Simulation summary

r²SCAN+rVV10 with HSE06 band edges predicts that R-3m RbYS2(10-14) on Pm-3m BaSnO3(110) has a band offset VBM(RbYS2) − VBM(BaSnO3) of 2.23 eV and a band offset CBM(RbYS2) − CBM(BaSnO3) of 2.87 eV.
r²SCAN+rVV10 predicts that a Pt(111)/HgCdO2(11-1) junction (remark: this method failed a lab check: work of separation) has an ideal work of separation of 1.57 J/m2.